{"formula": "amorphous InGaZnO4 of low density (5.24 g/cm³)", "case": "O atom (bonded to 1 In and 2 Ga; 3.15 Å from the defect) at interstitial H (charge -1; as a hydroxyl; nearest metals Ga at 2.4 Å, Zn at 2.5 Å, Zn at 2.5 Å, In at 2.6 Å and In at 3.1 Å)", "xc": "r2SCAN meta-GGA", "remark": "not checked against measurements; a learned potential made the glass; metals trap two of the electrons, and in HSE06 such forms are almost never as stable as charge +1; includes a lasting rearrangement of the glass; without the cell's charged background, about 0.2 eV higher per unit of positive charge; with the core hole its sign may differ", "initial-state contribution to the O 1s binding energy shift from the average over O atoms in the defect-free film [eV]": -0.01, "initial-state chemical shift of the O 1s XPS binding energy from the same atom's defect-free value [eV]": -0.26}
{"formula": "amorphous SiO2 with 4.1 OH per nm²", "case": "reaction O-H* + Hf(MeCp)2Me(OMe) → O-Hf(MeCp)2(OMe)* + CH4 (Hf(MeCp)2Me(OMe) = methoxo(methyl)bis(methylcyclopentadienyl)hafnium) at a full inhibitor layer of (dimethylamino)trimethylsilane (bound by SiMe3(NMe2) + H* → SiC3H9* + C2H7N; 2.8 per nm²), 1.45 nm² cell, gas at 10 Pa", "xc": "transition-state theory on rev-vdW-DF2//r²SCAN+rVV10", "remark": "not checked against measurements; a structure isn't fully relaxed; from a constrained structure, not a true saddle; one patch of a glass that a learned potential made; the final products' energy is unknown; the slab has a lower form; with estimated vibrations", "log10 of the net turnover frequency in s⁻¹ at 150 °C, neglecting competing reactions": -40.2, "log10 of the net turnover frequency in s⁻¹ at 250 °C, neglecting competing reactions": -33.3, "log10 of the net turnover frequency in s⁻¹ at 350 °C, neglecting competing reactions": -28.5}